When Ag at the Σ13 (510) symmetric tilt grain boundary about [001] in bcc Mo (Mo-site substitution, d = 1.6 Å from the GB plane, GB area per solute 0.76 nm²) is calculated with r2SCAN (remark: this method missed its lab check), the solute binding energy relative to a substitutional site in bulk Mo, negative if bound is -0.37 eV.
We ran r2SCAN on S at the coincidence interface of Mo(110) with N-terminated TiN(111) (one solute atom per 0.98 nm², matched at 14:13 surface cells, rotated by 0.8°, TiN strained by 0.2% and -2.7%) (remark: not checked against measurements; an idealized interface, with no sites tried inside the TiN) and found that its min E_seg vs. substitutional solute in bulk Mo (E_seg < 0: segregation favored) is -1.03 eV.